First-principles data

the HfSnO4 (001) surface (P21/c, no. 14) (t_film = 10.7 Å) was studied in DFT-LDA (remark: doubtful: it includes the strain energy of another functional's geometry), where its E_surf equals 1.77 J/m2.
Within MEAM (force field), the CaMg (100) surface (Cmmm, no. 65) (t_film = 5.9 Å) is found to have an E_surf of 0.62 J/m2.
Within LAK, the AlB2N3 (100) surface (Imm2, no. 44) (t_film = 6.8 Å) (remark: doubtful: it includes the strain energy of another functional's geometry) is found to have an E_surf of 1.81 J/m2.
the TiCrC2 (11-20) surface (R-3m, no. 166) (t_film = 4.4 Å) was studied in MACE-MPA-0 (machine-learned potential), where its E_surf equals 2.92 J/m2.
Within DFT (PBEsol), the ordered In0.2Ga0.8P (11-20) surface (R3m, no. 160) (t_film = 3.9 Å) is found to have an E_surf of 0.63 J/m2.
Within PET-MAD-S 1.6 (machine-learned potential), the ordered GaP0.5As0.5 (11-20) surface (P3m1, no. 156) (t_film = 7.8 Å) is found to have an E_surf of 0.66 J/m2.
Within r2SCAN+rVV10, the TaSiAs (100) surface (P4/nmm, no. 129) (t_film = 10.4 Å) (remark: doubtful: it includes the strain energy of another functional's geometry) is found to have an E_surf of 2.25 J/m2.
Within DFT (r2SCAN), the (001) surface of V4GaS8 (F-43m) (4.8 Å film) (remark: doubtful: it includes the strain energy of another functional's geometry) is found to have an E_surf of 0.39 J/m2.
Within DFT (r2SCAN), the (001) surface of Ta3Ge4Si2 (C222) (13.3 Å film) (remark: doubtful: it includes the strain energy of another functional's geometry) is found to have an E_surf of 1.85 J/m2.
the TiVO4 (100) surface (P-421m, no. 113) (t_film = 4.6 Å) was studied in SevenNet-l3i5 (machine-learned potential), where its E_surf equals 0.68 J/m2.
the Zr2CoP (010) surface (P21/m, no. 11) (t_film = 7.3 Å) was studied in DFT (PBEsol) (remark: doubtful: it includes the strain energy of another functional's geometry), where its E_surf equals 2.17 J/m2.
Within DFT (PBE), the TaVP2 (010) surface (Imm2, no. 44) (t_film = 8.2 Å) is found to have an E_surf of 2.68 J/m2.
Within r2SCAN+D4, the (11-20) surface of InGaSb2 (P3m1) (4.5 Å film) (remark: doubtful: it includes the strain energy of another functional's geometry) is found to have an E_surf of 0.43 J/m2.
Within DFT (r2SCAN), the PdSi (001) surface (P213, no. 198) (t_film = 7.3 Å) (remark: doubtful: it includes the strain energy of another functional's geometry) is found to have an E_surf of 0.61 J/m2.
Within DFT (PBE), the Hf3TiC2N2 (110) surface (P4mm, no. 99) (t_film = 4.5 Å) is found to have an E_surf of 1.61 J/m2.
the ordered Ge0.5Si0.5O2 (001) surface (P21, no. 4) (t_film = 14.1 Å) was studied in vdW-DF-C09 (remark: doubtful: it includes the strain energy of another functional's geometry), where its E_surf equals 1.64 J/m2.